Q: What does r2SCAN+rVV10 give for ThTe2Br2 (space group C2/m)?
A: The mean atomic volume is 35.3 Å3/atom.

Task: estimate the r2SCAN+rVV10 result for the (0121) surface of BaSrZn3 (space group Cmcm) (ending in Ba over 2 Zn (out of Sr2Zn6), Ba, half a plane of Sr2Zn6, Ba, Sr2Zn4 (out of Sr2Zn6) and Ba).
Answer: isotropic surface stress f (tensile positive) 0.2 N/m

Task: estimate the r2SCAN+rVV10 with HSE06 band edges result for the N_{Se} defect in HgInAsSe (space group R3m) (under the most favorable growth conditions for the defect).
Answer: ΔEf(q = +1) with the Fermi energy at the VBM 4.30 eV, ΔEf(q = 0) with the Fermi energy at the VBM 3.56 eV and ΔEf(q = -1) with the Fermi energy at the VBM 3.59 eV

Task: estimate the r2SCAN result for an Er5Ge3C(10-10) slab (space group P63/mcm) (Er-terminated, with Ge beneath and, on the other side, Er-terminated, with ErGeC beneath).
Answer: average surface energy 1.40 J/m^2 and half the trace of the mean surface stress tensor (tensile positive) 0.6 N/m

Task: estimate the r2SCAN result for Mn3Nb(PO4)6 (space group R3).
Answer: magnetization M 0.06 μ_B/atom

Task: estimate the r2SCAN with HSE06 band edges result for the Co_{Cu} defect in chalcopyrite CuGaS2 (under the most favorable growth conditions for the defect).
Answer: ΔEf(q = +1) with the Fermi energy at the VBM -0.79 eV, ΔEf(q = 0) with the Fermi energy at the VBM 0.25 eV and ΔEf(q = -1) with the Fermi energy at the VBM 2.83 eV

Q: What does r2SCAN+rVV10 with HSE06 band edges give for the Se_{As} defect in SiAs4Se8 (space group F-43m) (under the most favorable growth conditions for the defect)?
A: The formation energy (EF = Eg/2) is 0.98 eV.

Task: estimate the r2SCAN result for an AgRu2(P2O7)2(010) slab (space group P-1) (terminated by a half layer of AgRu, with O beneath).
Answer: local magnetic moment of the topmost Ru atoms 0.55 Bohr magnetons

Task: estimate the HSE06 result for C on O's site next to N on O's site in monoclinic ZrO2 (space group P21/c) (remark: a level of C_O–N_O may be missing).
Answer: metastable (+5/+4) CTL above the VBM 3.65 eV, metastable (+5/+4) CTL below the CBM 1.56 eV, metastable (+4/+3) CTL above the VBM 1.36 eV, metastable (+4/+3) CTL below the CBM 3.85 eV, metastable (+1/0) CTL above the VBM 3.77 eV and metastable (+1/0) CTL below the CBM 1.44 eV

Q: What does HSE06 give for the Li_{Zn} defect in Ba2ZnN2 (space group I4/mmm)?
A: The (0/-1) CTL above the VBM is 0.37 eV and the (0/-1) CTL below the CBM is 0.91 eV.

Q: What does r2SCAN give for a RbH2PO3(010) slab (space group P21/c) (terminated by H (out of H2O), with Rb (out of RbO), a half layer of P2O2, O (out of RbO), 2 H, O, HO (out of H2O) and O beneath, from the bulk band edges)?
A: The IP is 6.44 eV.

Q: What does r2SCAN give for a Sr3LaRhO6(01-12) slab (space group R-3c) (terminated by a half layer of SrLa, with O beneath) (remark: The ionisation energy lies outside the usual range, so it may be wrong)?
A: The empty surface state depth below EC is 1.54 eV and the isotropic surface stress f (tensile positive) is 1.2 N/m.